Formula  Symmetry  System  Theory  Remark  Atomic p spin population ρp (PAW sphere) [electrons]
wurtzite AlN  P63mc  Be on Al's site next to a vacancy of Al, charge -1, spin 3/2, about Cs symmetry, nucleus: N with 3 Al at 1.87 Å, 3.44 Å from the atom with the most spin  HSE06  a state with opposed spins is lower; the ground state is unsure  0.487
theta-Al2O3  C2/m  N on O's site next to a vacancy of Al, charge -1, spin 1/2, on the Al site with 4 O at a mean 1.77 Å and the O site with 3 Al at a mean 1.79 Å, about C1 symmetry, nucleus: O with 4 Al at 1.78 to 2.03 Å, 2.89 Å from the atom with the most spin  HSE06  this charge is never the stable one  0.007
HfO2  Pca21  Ti on Hf's site, charge +1, spin 1/2, about C1 symmetry, nucleus: O with 1 Ti at 1.89 Å and 2 Hf at 2.22 to 2.52 Å, 2.29 Å from the atom with the most spin  HSE06  a lower, rearranged state exists; the electron may be partly the host's own  0.322
monoclinic zirconia  -  F_O–Y_Zr pair, charge +1, spin 1/2, on the O site with 3 Zr at a mean 2.09 Å, about C1 symmetry, nucleus: O with 2 Zr at 2.16 to 2.18 Å and 1 Y at 2.40 Å, with the most spin  HSE06  -  0.643